First-principles data

tetragonal Ni2InO4 (I4_1/amd), sulfur atom occupying an oxygen lattice site (S_O), 1/16 substitution / r2SCAN (remark: doubtful: it includes the strain energy of another functional's geometry) / ΔE_sub: 2.25 eV
Mg2Ag2In, thin film exposing the (100) face, film thickness ~8 Å, plane indexed on the ordered lattice, Cu replacing the outermost Ag atoms / PBEsol (remark: doubtful) / N(E) within ~0.2 eV of EF: 0.374 states/eV per atom
cubic Ag7Al (Fm-3m), neutral aluminum vacancy (V_Al), 32-atom supercell, Al-rich conditions / PET-OMat-S (machine-learned potential) / E_f: 1.21 eV
hexagonal Mg3Sc3CuGe2 (P-62m), (10-10) facet, d_slab = 18.1 Å / vdW-DF-C09 / N(E) within ~0.2 eV of EF: 0.453 states/eV per atom
orthorhombic Ti2Cu3Al (Cmmm), (100) facet, d_slab = 6.2 Å / BEEF-vdW (remark: doubtful: it includes the strain energy of another functional's geometry) / E_surf: 1.65 J/m^2
orthorhombic BaCaZnS3 (Cmcm), neutral interstitial calcium (Ca_i), periodic cell with 36 atoms / LDA (remark: doubtful) / total spin magnetic moment of the cell: 0.246 Bohr magnetons / highest spin magnetic moment among all atomic sites: 0.026 Bohr magnetons
wolframite-type iron(II) molybdate (P2/c), (110) facet, d_slab = 7.1 Å / PBEsol / E_surf: 1.18 J/m^2
triclinic SiGe (P1), neutral antisite silicon on the germanium sublattice (Si_Ge) (site 4 of 7), periodic cell with 28 atoms / TASK / calculated maximum bandgap in the neighbourhood of the Fermi energy: 1.023 eV / calculated energy of the lowest unoccupied state relative to the highest occupied state: 1.023 eV; vs measured: Si0.5Ge0.5 (alloy, amorphous): optical gap 1.43 eV (film, hydrogenated a-Si,Ge:H, about 50 at.% Ge, magnetron sputtered, Tauc plot)